non-crystalline Al₂O₃ with 7.2 surface OH groups per square nanometer, WCl5 adsorbed on a full inhibitor layer of (dimethylamino)trimethylsilane (bound by SiMe3(NMe2) + H* → SiC3H9* + C2H7N; 2.7 per nm²), 1.11 nm² periodic slab model / rev-vdW-DF2//r²SCAN+rVV10 (remark: not checked against measurements; one patch of a glass that a learned potential made; the slab has a lower form) / E_ads of the molecule (negative = bound) -0.57 eV
bare Mo(110) slab, TaCl5 adsorbed on a full inhibitor layer of aniline (bound by aniline → C6H6N* + ½ H2; 2.6 per nm²), less one molecule per cell,, 1.54 nm² periodic slab model / optB88-vdW//r²SCAN+rVV10 (remark: not checked against measurements) / E_ads of the molecule (negative = bound) -3.42 eV
methylated amorphous SiO₂ as a model for SiOCH, with 2.8 Si–CH₃ nm⁻² and 1.4 OH nm⁻², SiCl4 adsorbed, 1.45 nm² periodic slab model / HSE06-D3(BJ)//r²SCAN+rVV10 (remark: not checked against measurements; one patch of a glass that a learned potential made; the slab may have a lower form) / E_ads of the molecule (negative = bound) -0.61 eV
W(110), with half a layer of O in threefold hollows (2×1), tetrakis(ethylmethylamido)hafnium adsorbed, 1.13 nm² cell / optB88-vdW//r²SCAN+rVV10 (remark: not checked against measurements; crowded by its periodic images) / E_ads of the molecule (negative = bound) -2.48 eV
β-Si₃N₄(0001) surface with OH and NH densities of 6.0 and 6.0 nm⁻², respectively, dicarbonyl(cyclopentadienyl)(ethyl)ruthenium adsorbed, 1.50 nm² periodic slab model / ωB97M-V//r²SCAN+rVV10 (remark: not checked against measurements; the slab has a lower form) / E_ads of the molecule (negative = bound) -0.75 eV
amorphous WO3 with 4.1 OH per nm² (a model of tungsten's native oxide), carrying the product of O-H* + Ru(EtCp)2 → O-Ru(EtCp)* + EtCpH, H2 adsorbed, 1.46 nm² periodic slab model / HSE06-D3(BJ)//r²SCAN+rVV10 (remark: not checked against measurements; one patch of a glass that a learned potential made) / E_ads of the molecule (negative = bound) -0.46 eV
clean TiN (100) facet, bis(ethylbenzene)molybdenum adsorbed on a full inhibitor layer of aniline (bound by aniline → C6H6N* + ½ H2; 4.5 per nm²), 1.78 nm² periodic slab model / optB88-vdW//r²SCAN+rVV10 (remark: not checked against measurements; a structure isn't fully relaxed) / E_ads of the molecule (negative = bound) -0.91 eV
non-crystalline HfO₂ with 6.7 surface OH groups per square nanometer, HfCl4 adsorbed on a full inhibitor layer of trimethoxy(phenyl)silane (bound by SiPh(OMe)3 + H* → SiC8H11O2* + CH4O; 2.5 per nm²), less one molecule per cell,, 1.19 nm² periodic slab model / r²SCAN+rVV10 (remark: not checked against measurements; includes a rearrangement of the surface; one patch of a glass that a learned potential made; the reference layer relaxed to a lower form) / E_ads of the molecule (negative = bound) -2.51 eV
bare Cu(111) slab, RuO4 adsorbed on a full inhibitor layer of benzenethiol (bound by PhSH → C6H5S* + ½ H2; 5.4 per nm²), less one molecule per cell,, 1.48 nm² periodic slab model / optB88-vdW//r²SCAN+rVV10 (remark: not checked against measurements; it binds more strongly between the inhibitors; the adsorbed precursor is ionized, so this holds only at about one per cell) / E_ads of the molecule (negative = bound) -0.84 eV
bare Ru(0001) slab, tetrakis(dimethylamido)hafnium adsorbed on a full inhibitor layer of 1,3-dimethylimidazol-2-ylidene (bound by IMe → C5H7N2* + ½ H2; 3.8 per nm²), less one molecule per cell,, 1.57 nm² periodic slab model / r²SCAN+rVV10 (remark: not checked against measurements) / E_ads of the molecule (negative = bound) -1.08 eV
non-crystalline TiO₂ with 4.1 surface OH groups per square nanometer, tetrakis(dimethylamido)hafnium adsorbed on a full inhibitor layer of aniline (bound by aniline + OH* → C6H6N* + H2O; 2.7 per nm²), 1.46 nm² periodic slab model / rev-vdW-DF2//r²SCAN+rVV10 (remark: not checked against measurements; one patch of a glass that a learned potential made) / E_ads of the molecule (negative = bound) -1.92 eV